YAG garnet, K substitutional on Y
functional: r2SCAN with HSE06 band edges + a polaron self-interaction correction
zero-phonon transition energy for electron capture by the q = -1 defect: 4.14 eV
relaxation energy E_rel (electron capture, initial charge -1): 1.25 eV
average phonon energy ⟨ħω⟩ for electron trapping at a defect of charge -1: 67 meV
lower bound on the electron–phonon coupling strength (Huang–Rhys S) for electron capture at defect charge -1: 18.6
classical barrier for nonradiative electron capture in the -1 charge state: 1.67 eV
FWHM at 300 K of the luminescence from electron capture by a centre of charge -1: 0.73 eV

polar orthorhombic (Pca21) ZrO2 with Sn on 6.25% of the cation sites, (111) film at -2% biaxial strain, one quasi-random Zr30Sn2O64 cell, uniform polarization reversal through the tetragonal structure
functional: r2SCAN+rVV10
remark: not checked against measurements
polarization switching barrier: 34.5 meV per formula unit
energy of the polarization-reversed state with respect to the starting state, for a fixed dopant arrangement: -3.2 meV per formula unit
P_sp (half the switching charge along c): 56.7 μC/cm²
OOP spontaneous polarization: 33.8 μC/cm²

the gas-phase dissociative electron attachment e⁻ + Si(CH2SiMe3)Cl3 → SiCl3 + CH2SiMe3⁻
functional: CCSD(T)//ωB97X-D3(BJ)
remark: not checked against measurements
0 K thermochemical limit for the reaction: 3.19 eV

Si(100)-(2×1) in the aligned arrangement of OH and H, one of each per dimer, the OH all on the same side of the row, recoil ejection of Si from the surface, outward normal kick, Si site with 4 Si-Si bonds to the surface, 3.26 Å down from the uppermost atom, 1.18 nm² surface cell at 0 K
functional: r²SCAN
mean d_Si-Si to the surface prior to the kick: 2.36 Å

a single W adatom on Mo(110) with Mg in a quarter of its top layer
functional: r2SCAN+rVV10
remark: the added element's arrangement is assumed
adatom–Mo bond length (shortest) at the most stable site: 2.43 Å
height above the topmost atom of the clean surface at the most stable adsorption site: 1.16 Å
QTAIM (Bader) charge at the minimum-energy site: -0.50 e
adatom local spin magnetic moment, magnitude, by Hirshfeld analysis at the energetically most favourable site: 0.00 μ_B

zinc oxide, Ir substitutional on Zn, μ_tot(q = +1) = 2 μB, μ_tot(q = 0) = 3 μB
functional: HSE
remark: a lower electronic state was found; such values missed their lab check
E_rel (q = +1, from the q = 0 geometry): 1.51 eV

amorphous SiO2 capacitor with TaN(001) electrodes and 4.0 excess O atoms per nm², O vacancy (3.9 Å into the amorphous SiO2 from the electrode's outer plane; nearest its centre are Si at 1.2 Å, Si at 1.5 Å and O at 2.4 Å) in a stack
functional: PBEsol on r2SCAN geometries
remark: atoms' shifts narrowly missed their lab check; one small model of the interface
change in initial-state O 1s binding energy caused by the defect at one atom 2.7 Å from its centre: 0.00 eV
change in initial-state O 1s binding energy caused by the defect at one atom 2.9 Å from its centre: 0.10 eV
change in initial-state O 1s binding energy caused by the defect at one atom 3.2 Å from its centre: -0.03 eV
change in initial-state Si 2p binding energy caused by the defect at one atom 3.3 Å from its centre: -0.06 eV
change in initial-state Si 2p binding energy caused by the defect at one atom 3.5 Å from its centre: 0.02 eV
change in initial-state O 1s binding energy caused by the defect at one atom 3.6 Å from its centre: -0.07 eV

Ta (P42/mnm), dissolved Ni
functional: PBEsol on r2SCAN geometries
remark: the same calculation in r2SCAN missed its lab check; this route is in doubt
equilibrium activation enthalpy of interstitial diffusion, with its most stable site as the zero of energy: 2.86 eV

AlMe2(OiPr) adsorbed on bare monoclinic HfO2(001), coverage 0.95 per nm², reacted: split into AlC4H10O (on Hf and O) and CH3 (on Hf), 1 Al-C bond opened
functional: RPBE-D3//r2SCAN+rVV10
remark: not checked against measurements; counts from the monomer, though the vapour can be largely dimers; the surface is metastable, as it has a lower form; other products may be lower
adsorption energy with surface reaction, referenced to the gas-phase molecule (exothermic negative): -3.55 eV

first transition state in the aqueous cleavage of the Si-N bond of SiF2-NH in the ring SiF2NH(SiH2NH)3 (a cluster model of silicon nitride) by H3PO4, 3 further explicit waters, etchant at 1 mol/L, associative path; at this point: Si-O forms and H transfer
functional: B3LYP-D4/C-PCM
distance between the central Si and the leaving N: 1.693 Å
magnitude of the imaginary vibrational frequency: 127 cm⁻¹
Si···O distance for the bond being formed: 2.358 Å
angle θ between the incipient bond and the bond to the leaving group (LG): 79 degrees

trigonal Ni2Al3 (P-3m1), In diffusing by the vacancy mechanism, on the Al sublattice, in a pair with one Al vacancy
functional: RPBE on r2SCAN geometries
remark: not checked against measurements; the host rearranges differently round the pair and the lone vacancy; in the lowest pair an atom of Ni has filled the Al vacancy and left its own site empty
binding energy of the solute–vacancy pair (positive values mean binding): 0.41 eV

cubic scandia, N substitutional on O, total magnetization (μB): 1 for q = +4, 2 for q = +3, metastable minimum for q = +3
functional: HSE
remark: it has rearranged away from the named sites; one charge is never the lowest (negative U); a lower electronic state was found; such values missed their lab check
E_rel (q = +4, from the q = +3 geometry): 1.17 eV
Huang–Rhys factor S for relaxation in charge state +4 from the geometry of charge state +3: 27
effective phonon frequency ħΩ for charge state +4 in the +4/+3 configuration coordinate diagram: 38 meV
E_rel (q = +3, from the q = +4 geometry): 1.15 eV
Huang–Rhys factor S for relaxation in charge state +3 from the geometry of charge state +4: 25
effective phonon frequency ħΩ for charge state +3 in the +4/+3 configuration coordinate diagram: 39 meV

Ge(111) with one H on each top Ge atom, etch step (*Ge)3Ge(CH3) + HCl(g) → (*Ge)2GeCl(CH3) + *GeH (HCl breaking the Ge-Ge back bond), 1.25 nm² supercell
functional: transition-state theory on rev-vdW-DF2//r2SCAN+rVV10
remark: r2SCAN+rVV10 missed its lab check on barriers; a lower path may exist
log10 of the gas-surface reaction rate per open site in s⁻¹ at 1 Torr and 25 °C, gas phase as the initial state: -22.2
log10 of the gas-surface reaction rate per open site in s⁻¹ at 1 Torr and 250 °C, gas phase as the initial state: -11.5
log10 of the gas-surface reaction rate per open site in s⁻¹ at 1 Torr and 600 °C, gas phase as the initial state: -5.7
log10 of the first-order rate constant in s⁻¹ for reaction of the adsorbed reactant at 25 °C: -15.5

V_O near the a-La2O3/a-HfO2 interface, 3-coordinated site (all Hf) in amorphous HfO2, 5.4 Å away from interface 1
functional: HISS
remark: one site in one model; the carrier is trapped on other atoms nearby; the same calculation in HSE06 missed its lab check
effective electron correlation energy, U_eff, of the defect in charge state -1: -0.86 eV

aqueous equilibrium [La(SO4)(H2O)8]⁺ + SO4²⁻ ⇌ [La(SO4)2(H2O)7]⁻ + H2O, ligand, in any protonation state: sulfate
functional: r2SCAN-D4/SMD//B3LYP-D4 with 12 explicit outer waters
remark: the same calculation in ωB97M-V/SMD missed its lab check; the method's mean absolute error on like measurements is 2.9 log units
log stability constant (log₁₀ K) at 25 °C: 2.5

amorphous InGaZnO_x (In/Ga/Zn molar ratio 2/1/2), O atom (bonded to 1 In and 3 Zn; 3.11 Å from the defect) at an O vacancy holding one H (charge -1; as H on metal; the missing O was bonded to 2 In and 2 Zn; nearest metals In at 2.0 Å, Zn at 2.0 Å, In at 2.1 Å, Zn at 2.3 Å and Ga at 3.4 Å)
functional: HSE06 on r2SCAN geometries
remark: such values missed their lab check; a learned potential made the glass; it may ionize in a larger cell; metals trap two of the electrons, and in HSE06 such forms are almost never as stable as charge +1
¹⁷O quadrupolar coupling constant C_Q: -3.10 MHz

elementary step Ir(acac)3* → Ir(CH3C(O)CC(CH3)O)(acac)2* + H* on Ir(211) with 2.2 Si nm⁻² preadsorbed, 1.82 nm² cell, acac: acetylacetonate
functional: RPBE//rev-vdW-DF2
remark: the barrier may be far too high, as the path may not begin at the reactant's lowest pose; the reactant is unbound in this method, so this means little
forward barrier E_a,fwd, referenced to the adsorbed reactant: 1.08 eV

4H-silicon carbide (P6_3mc), complex of F at an interstitial site and antisite Si on the C sublattice, C k-site, spin moment 1 μB at q = +2, 0 μB at q = +1, not the ground-state structure at q = +2 but a metastable one
functional: HSE
remark: one charge is never the lowest (negative U); such values missed their lab check
FWHM at 0 K of the luminescence from electron capture by a centre of charge +2: 0.37 eV

low-density non-crystalline InGaZnO4 (mass density 5.53 g/cm³), In atom (bonded to 6 O; 3.60 Å from the defect) at an O vacancy holding two H (charge 0; as two H on metals; the missing O was bonded to 3 In and 1 Ga; nearest metals Ga at 1.9 Å, In at 2.3 Å, In at 2.4 Å, In at 2.8 Å and Zn at 3.3 Å)
functional: LAK on r2SCAN geometries
remark: such values missed their lab check, which had only other elements; a learned potential made the glass; includes a lasting rearrangement of the glass; the sign means little, as η is near 1
¹¹⁵In nuclear quadrupole coupling constant (C_Q): -213 MHz

initially bare GaAs(110), after adsorbing 3.0 Br per nm², reaction 1/2 Br2(g) → Br(surface), 1.35 nm² cell
functional: RPBE//r2SCAN+rVV10
remark: r2SCAN+rVV10 missed its lab check on metals; a rebuilt layer, which a real surface needn't reach
cumulative average reaction energy up to this coverage, starting from zero: -1.23 eV
mean reaction energy between 1.5 nm⁻² and this coverage: -1.46 eV

monoclinic ordered Ga0.125Al0.875N (Cm), Pt at an interstitial site, ordered phase of the alloy
functional: r2SCAN with HSE06 band edges
remark: a lower state may be missing; spin-orbit coupling matters here, and is left out; less sure for a partly filled d or f shell; an unsure finite-size correction; the host's gap may be too narrow
(+4/+3) level relative to the valence band maximum: 0.62 eV
(+4/+3) level's depth below the conduction band minimum: 4.61 eV

polar orthorhombic (Pca21) Hf0.25Zr0.75O2 with Ca on 6.25% of the cation sites and compensating vacancies on 3.12% of the O sites, stress-free cell, one SQS of composition Zr23Hf7Ca2O62, uniform +P to -P reversal, polar ↔ spacer layers
functional: GGA-PBEsol
remark: not checked against measurements
polarization switching barrier: 46.9 meV per formula unit
energy of the polarization-reversed state with respect to the starting state, for a fixed dopant arrangement: 41.9 meV per formula unit
P_sp (half the switching charge along c): 44.3 μC/cm²

Mn occupying an Al site at the coincidence-site-lattice Σ9 (221)[1-10] symmetric tilt boundary in CsCl-type NiAl, Al substitutional site, 2.7 Å off the boundary plane, 1 solute/0.74 nm²
functional: r²SCAN
remark: not checked against measurements
ΔE_seg from a substitutional site in bulk NiAl (negative = attractive): 0.05 eV

reaction Si2H6* → 2 SiH3* on Si-terminated Mo3Si(110) precovered with 3.0 CO per nm², supercell area of 1.35 nm²
functional: rev-vdW-DF2
d_TS(Si–Si) of the breaking bond: 3.27 Å
transition-state imaginary-mode wavenumber with immobile slab atoms, sign dropped: 112 cm⁻¹
total net Bader charge of the adsorbed species in the TS geometry: -0.35 e
zero-point energy contribution to the forward activation barrier: 0.00 eV